Simulation summary

We ran PET-OMAD-S (machine-learned potential) on hexagonal diamond Si (sheared by +0.75% between the [11-20] and [0001] axes) and found that its energy difference ΔE with respect to the unstrained lattice is 0.149 meV per atom and its shear stress is 0.311 GPa.

We ran PET-OMat-S (machine-learned potential) on Ba3RhC3N3 (space group P63/m) (+1.6% [11-20] uniaxial strain) and found that its energy difference ΔE with respect to the unstrained lattice is 1.176 meV per atom and its stress along the uniaxial loading direction (positive for tension) is 1.044 GPa.

When alpha-Mg2V2O7 (-3% [010] uniaxial strain) is calculated with r²SCAN, the energy difference ΔE with respect to the unstrained lattice is 4.796 meV per atom and the stress along the uniaxial loading direction (positive for tension) is -4.325 GPa.

When Y3Sc2SiTe5 (space group C2/m) (+1.6% (010) biaxial strain, out-of-plane dimension fixed) is calculated with PET-OMat-S (machine-learned potential), the energy difference ΔE with respect to the unstrained lattice is 5.372 meV per atom and the mean in-plane stress σ∥ (positive = tensile) is 1.747 GPa.

When MgCdSSe (space group R3m) (+1.5% [0001] uniaxial strain) is calculated with GGA-PBEsol, the energy difference ΔE with respect to the unstrained lattice is 1.123 meV per atom and the stress along the uniaxial loading direction (positive for tension) is 0.960 GPa.

We ran PET-OMat-S (machine-learned potential) on VSn4 (space group I-42m) (+1% [100] uniaxial strain) and found that its energy difference ΔE with respect to the unstrained lattice is -0.039 meV per atom and its stress along the uniaxial loading direction (positive for tension) is 0.339 GPa.

When UPSe (space group P4/nmm) (+2.4% [001] uniaxial strain) is calculated with MACE-MPA-0 (machine-learned potential), the energy difference ΔE with respect to the unstrained lattice is 2.783 meV per atom and the stress along the uniaxial loading direction (positive for tension) is 1.795 GPa.

We ran PET-OMat-S (machine-learned potential) on Ag4In4Se5S3 (space group P1) (-2% equibiaxial strain in (001)) and found that its energy difference ΔE with respect to the unstrained lattice is 4.378 meV per atom and its mean in-plane stress σ∥ (positive = tensile) is -1.222 GPa.

When scheelite-type CaMoO4 (space group I41/a) (sheared by +6.75% between the [110] and [001] axes) is calculated with GGA-PBEsol, the energy difference ΔE with respect to the unstrained lattice is 5.980 meV per atom and the shear stress is 2.188 GPa.

We ran CHGNet 0.3.0 (machine-learned potential) on Fe14AlSn (space group Cmmm) (+2% (010) biaxial strain, out-of-plane dimension fixed) and found that its energy difference ΔE with respect to the unstrained lattice is 7.973 meV per atom and its mean in-plane stress σ∥ (positive = tensile) is 5.226 GPa.

When Cd2SnPbPAs3 (space group P1) (+1% biaxial strain in the (001) plane) is calculated with r²SCAN, the energy difference ΔE with respect to the unstrained lattice is 1.067 meV per atom and the mean in-plane stress σ∥ (positive = tensile) is 0.652 GPa.

When SnS2 (space group R-3m) (+2.4% uniaxial strain along [1-100]) is calculated with r2SCAN+D3(BJ), the energy difference ΔE with respect to the unstrained lattice is 4.857 meV per atom and the stress along the uniaxial loading direction (positive for tension) is 2.815 GPa.